First-principles data

With r2SCAN with a full core hole, we obtain for an O atom (neighbours Ga at 1.85 Å (which has 4 O), Ga at 1.96 Å (4 O), Zn at 2.00 Å (4 O); 2.29 Å from the defect) at an O vacancy (charge +2; the missing O was bonded to 1 In, 1 Ga and 1 Zn; nearest metals In at 1.9 Å, Zn at 2.0 Å, Ga at 2.5 Å, Ga at 3.1 Å and Ga at 3.3 Å) in a-InGaZnO₄ cooled at a rate of 270 × 10¹² K/s (remark: such values missed their lab check; a learned potential made the glass) a shift of the onset of the O K-edge absorption (relative to the same atom without the defect) of 0.04 eV and a shift of the centroid of the O K-edge absorption (relative to the same atom without the defect) of -0.05 eV.

Calculations on one He atom in amorphous SiO2 of ordinary density, built by bond switching (at one cell's lowest site, centred 3.1 Å from the nearest atom of the undisturbed glass, closest contact He to O 3.11 Å) with rev-vdW-DF2 on r2SCAN+rVV10 geometries (remark: not checked against measurements; the glass is a bond-switching model) yield a solution energy (from the free gas, negative if bound) of -0.06 eV.

With rev-vdW-DF2//r2SCAN+rVV10, we obtain for the reaction Si-H* + MoOCl4 → Si-Cl* + MoHOCl3 on Si(100)-(2×1), with one H on each dimer atom (1.18 nm² cell) (remark: r2SCAN+rVV10 missed its lab check on barriers) a transition-state energy (relative to the separated reactants) of 0.08 eV.

Calculations on NHNH* dissociation to NHN* + H* at the (0001) surface of ruthenium with harmonic transition-state theory on rev-vdW-DF2 (remark: this method missed its lab check on barriers) yield a log10 of the forward rate constant in s⁻¹ (200 °C) of 4.1, a log10 of the forward rate constant in s⁻¹ (300 °C) of 5.7, a log10 of the forward rate constant in s⁻¹ (400 °C) of 6.9, a log10 of the backward rate constant in s⁻¹ (300 °C, per site at unit coverages) of 2.8 and a log10 of the reaction probability per collision from the gas (300 °C) of 0.0.

With LAK on r2SCAN geometries, we obtain for a Ga atom (with a share of the trapped electrons; neighbours O at 1.87, 1.89 and 2.08 Å; nearest metal Ga at 2.52 Å; 1.71 Å from the defect) at an O vacancy (charge 0; the missing O was bonded to 3 Ga; nearest metals Ga at 1.6 Å, Ga at 1.7 Å, Ga at 2.4 Å, Ga at 2.8 Å and Ga at 3.2 Å) in amorphous 1:4:1 indium-gallium-zinc oxide (remark: such values missed their lab check; a learned potential made the glass) a quadrupole coupling C_Q of ⁷¹Ga of 32.8 MHz and a field-gradient asymmetry η of 0.78.

Calculations on the reaction N-H* + Hf(OtBu)4 → N-Hf(OtBu)3* + tBuOH (Hf(OtBu)4 = tetrakis(tert-butoxo)hafnium) at a full inhibitor layer of acetylacetone (enol) (bound by Hacac + NH2* → C5H7O2* + NH3; 3.4 per nm²) on amorphous Si₃N₄ with surface densities of 4.3 NH₂ and 4.3 NH per nm² (1.16 nm² cell, gas at 10 Pa) with transition-state theory on rev-vdW-DF2//r2SCAN+rVV10 (remark: not checked against measurements; crowded by its periodic images; from a constrained structure, not a true saddle; its edge-sharing tetrahedra may be unusually reactive; one patch of a glass that a learned potential made; other bonds change too; the slab has a lower form; with estimated vibrations) yield a log10 of the rate constant of the reaction from the adsorbed state in s⁻¹ (250 °C) of -69.2.

With RPBE//rev-vdW-DF2, we obtain for the reaction N2H4* → 2 NH2* on Mo(110) precovered with 1.7 PhEt per nm² (1.75 nm² cell, PhEt: ethylbenzene) (remark: the search may have missed a lower arrangement of the layer) an activation barrier from the adsorbed reactant of 0.24 eV and a reverse activation barrier from the separately adsorbed products of 2.91 eV.

With r2SCAN+rVV10, we obtain for polar orthorhombic (Pca21) Hf0.5Zr0.5O2 with Ca on 3.12% of the cation sites and compensating vacancies on 1.56% of the O sites (clamped to the polar phase's (001) plane at +3% biaxial strain, in its own lowest orientation, one quasi-random Zr16Hf15CaO63 cell) (remark: not checked against measurements) a shortest edge of the pseudocubic cell of 4.958 Å, a middle edge of the pseudocubic cell of 5.196 Å and a longest edge of the pseudocubic cell of 5.411 Å.

With ωB97M-V//r2SCAN+rVV10, we obtain for the ligand transfer F* + Si(CH3)4 → CH3* + SiF(CH3)3, which hands CH3 to a top Hf atom (originally bonded to 5 F and 3 O) on fluorinated m-HfO₂(1̄11) with 18.3 F/nm² (1.31 nm² cell) (remark: r2SCAN+rVV10 missed its lab check on barriers; a higher saddle may lie on the way; other bonds change too; the starting site has a lower form; the surface is metastable, as it has a lower form) an activation barrier (from the adsorbed state) of 1.47 eV, a transition-state energy (relative to the separated reactants) of 1.03 eV and a reverse barrier (from the adsorbed products) of 0.91 eV.

Calculations on the reaction SiClF2* → SiClF* + F* on Si-terminated TaSi2(10-12) with harmonic transition-state theory on optB88-vdW//rev-vdW-DF2 (remark: the same calculation in rev-vdW-DF2 missed its lab check on barriers; a lower minimum than the products' lies just after the saddle) yield a log10 of the backward rate constant in s⁻¹ (300 °C, per site at unit coverages) of 13.0.

With ωB97X-D3(BJ), we obtain for gaseous CH2Cl⁺ (singlet, cation of: chloromethyl radical) a Hirshfeld charge on the C atom of 0.27 e, a Hirshfeld charge on each H atom of 0.16 e and a Hirshfeld charge on the Cl atom of 0.42 e.

With harmonic transition-state theory on rev-vdW-DF2, we obtain for the reaction RhCp(CO)2* + H* → Rh(CO)2* + CpH* on Rh(111) precovered with 5.1 H per nm² (1.57 nm² cell) (remark: this method missed its lab check on clean surfaces' barriers; only an estimate, as no saddle converged; may be too fast, as any rise to the separated fragments isn't counted) a log10 of the forward rate constant in s⁻¹ (200 °C, per site at unit coverages) of -5.5, a log10 of the forward rate constant in s⁻¹ (300 °C, per site at unit coverages) of -2.3 and a log10 of the forward rate constant in s⁻¹ (400 °C, per site at unit coverages) of -0.1.

With B2GP-PLYP-D3(BJ)//ωB97X-D3(BJ), we obtain for gaseous PtMe3(OH) (name: hydroxotrimethylplatinum) (remark: not checked against measurements) a vertical ionization energy of 8.78 eV, an adiabatic ionization energy (the cation is rearranged) of 7.94 eV, a vertical electron affinity of 0.33 eV, an adiabatic electron affinity (the anion is in loosely held pieces) of 1.56 eV and an anion vertical detachment energy (the anion is in loosely held pieces) of 2.89 eV.

Calculations on antipolar orthorhombic (Pbca) ZrO2 with Cr on 6.25% of the cation sites and compensating vacancies on 1.56% of the O sites (stress-free, one quasi-random Zr30Cr2O63 cell) with DFT (LDA) (remark: not checked against measurements) yield a shortest edge of the pseudocubic cell of 4.984 Å, a middle edge of the pseudocubic cell of 5.017 Å and a longest edge of the pseudocubic cell of 5.178 Å.

Calculations on an O atom (of a hydroxyl; neighbours In at 2.17 Å (which has 5 O), In at 2.23 Å (6 O); H at 0.991 Å; 0.99 Å from the defect) at interstitial H (charge -1; as a hydroxyl; nearest metals In at 2.6 Å, In at 2.8 Å, Ga at 2.9 Å, Ga at 3.0 Å and Ga at 3.4 Å) in non-crystalline In-Ga oxide of metal composition In:Ga = 1:2 with DFT (r2SCAN) (remark: not checked against measurements; a learned potential made the glass; metals trap two of the electrons, and in HSE06 such forms are almost never as stable as charge +1; without the cell's charged background, about 0.2 eV higher per unit of positive charge; with the core hole its sign may differ) yield an initial-state O 1s binding-energy shift (relative to its element's mean in the defect-free film) of -0.10 eV and an initial-state O 1s binding-energy shift (relative to the same atom without the defect) of -0.21 eV.

Calculations on a substrate-free ZrO₂ film 3 cation layers thick, cut parallel to the (100) plane of the monoclinic P21/c crystal (bare) with r2SCAN+rVV10 (remark: not checked against measurements) yield a mean bond length of O bound to 2 cations (at the face with the higher vacuum level) of 1.98 Å, a mean Bader charge of O bound to 2 cations (at the face with the higher vacuum level) of -1.21 e, a mean bond length of O bound to 4 cations (at the face with the higher vacuum level) of 2.27 Å and a mean Bader charge of O bound to 4 cations (at the face with the higher vacuum level) of -1.38 e.

Calculations on the Hᵢ-N_O associate in alpha-aluminum oxide (charge -1, spin 1/2, about C1 symmetry, nucleus: O with 4 Al at 1.83 to 2.00 Å and 1 H at 2.02 Å, 2.02 Å from the atom with the most spin) with r2SCAN on HSE06 geometries (remark: this charge is never the stable one) yield a quadrupole coupling eQVzz/h of ¹⁷O of 1.84 MHz and a net spin on the atom (in its Voronoi cell) of 0.056 electrons.

Calculations on Ir3 cluster adsorbed on monolayer WS₂ (lowest heaped or upright form) with r2SCAN+rVV10 yield a shortest Ir-Ir distance within the cluster of 2.42 Å, a shortest distance to a surface S atom of 2.19 Å, a net Bader charge on the cluster of 0.20 e, a net Hirshfeld spin moment on the cluster of 2.5 μB and an adhesion energy against the free cluster frozen in this shape (positive if bound) of 4.34 eV.

With DFT (r2SCAN), we obtain for one additional H atom incorporated in an amorphous Pd₈₀Si₂₀ matrix (in one cell, at the highest saddle of the easiest endless path, with nearby atoms Pd 1.70, Pd 1.70, Pd 1.70 Å away) (remark: a learned potential made the glass) an imaginary vibrational frequency of H in the fixed host (lowest of three modes) of 472 cm⁻¹, a vibrational frequency of H in the fixed host (middle of three modes) of 1390 cm⁻¹ and a vibrational frequency of H in the fixed host (highest of three modes) of 1518 cm⁻¹.

Calculations on Y,H-codoped monoclinic Hf₀.₅Zr₀.₅O₂ (P21/c) with Y on 3.12% of cation sites and H on 1.56% of anion sites (stress-free, one quasi-random Zr16Hf15YO63H cell) with DFT (r2SCAN) (remark: not checked against measurements) yield a calculated band gap (counting any defect levels) of 4.34 eV.

Calculations on Si migration by the vacancy mechanism in zinc-blende InP (F-43m) (path: the lowest for long-range travel, on In's site, paired with a vacancy of In, charge -2) with DFT-PBEsol yield a migration barrier of 2.61 eV.

With r2SCAN with a full core hole, we obtain for the mean spectrum of 8 random O atoms in amorphous 5:1:3 indium-gallium-zinc oxide (defect-free, quenched sample 4, 1 eV broadening, energy scale calibrated to ZnO's measured peak) (remark: such values missed their lab check; a learned potential made the glass) an onset of the O K-edge absorption (where the cross-section reaches 0.25 Mb) of 531.59 eV, a centroid of the O K-edge absorption (over 528 to 548 eV) of 538.37 eV, a peak energy of the O K-edge absorption (1st of 2 peaks) of 534.2 eV and a peak energy of the O K-edge absorption (2nd of 2 peaks) of 538.3 eV.

Calculations on a surface Ru atom (bonded to 6 Al and 4 Ru, and to N of the adsorbate; 0.3 Å above the adsorbate-free surface's top heavy atom) beside intact adsorbed NO on clean (110) surface of RuAl (coverage 1.00 per nm²) with r2SCAN ΔSCF on r2SCAN+rVV10 geometries (remark: its lab check passed, but had no case like this; its calibration, in a metal, may not carry over; at best metastable, as a reacted form is lower) yield a core-level Ru 3d5/2 binding energy (from the Fermi level, calibrated to one measured line) of 279.93 eV.

Calculations on LaScO₃ crystallized in a perovskite lattice ((110) film at -2% biaxial strain, space group Pnma, pseudocubic axes a ≤ b) with PBEsol on r2SCAN+rVV10 geometries (remark: not checked against measurements) yield a mean Born effective charge of O along a of -2.78 e, a mean Born effective charge of O along b of -2.78 e and a mean Born effective charge of O along c of -2.69 e.